Within r²SCAN ΔSCF, a pair made of a silicon dopant on an aluminum site and a scandium dopant on an aluminum site in wurtzite aluminum nitride (charge +1, atom: Si with 4 N at 1.75 to 1.78 Å, part of the defect) (remark: such values missed their lab check; the frozen core may make Si's shifts 10 to 20% too large) is found to have a Si 2p core-level binding energy shift relative to substitutional Si on the Al site in charge state +1 of -0.13 eV, a Si 2p initial-state CLS vs. Si_Al (q = +1) of -0.12 eV and a final-state component of the Si 2p CLS (vs. Si_Al with q = +1) of -0.01 eV.

Within RPBE//rev-vdW-DF2, the reaction CH2OH* → HCHO* + H* on Al/Cu-terminated η2-CuAl(001) (axes b < c < a) is found to have a forward barrier Ea,fwd, referenced to the adsorbed reactant of 0.73 eV.

Within r²SCAN+rVV10, the 180° domain wall on (010) in polar orthorhombic (Pca21) HfO2 (with the tetragonal pattern reversed and the polar layers in register, which is locally Pbca, strained across the polar axis by 0% along a and -3% along b) (remark: not checked against measurements) is found to have a computed band gap (of a single domain, on the supercell's k-mesh) of 4.93 eV and a computed band gap (with the walls, on the supercell's k-mesh) of 4.90 eV.

Ag on Hf's site in HfZrO4 [Pc] (polar orthorhombic phase, Hf and Zr in alternate (001) planes, charge -2, spin 1/2, about C1 symmetry, nucleus: O with 1 Hf at 2.01 Å, 1 Zr at 2.10 Å and 1 Ag at 2.16 Å, 2.16 Å from the atom with the most spin) was studied in PBEsol on HSE06 geometries, where its ¹⁷O isotropic hyperfine coupling constant equals -44.4 MHz, its A_dip(¹⁷O) (A∥ = A_iso + 2A_dip) equals -20.3 MHz, its ¹⁷O quadrupolar coupling constant CQ equals -3.33 MHz and its site spin magnetisation (Voronoi-cell integration) equals 0.131 electrons.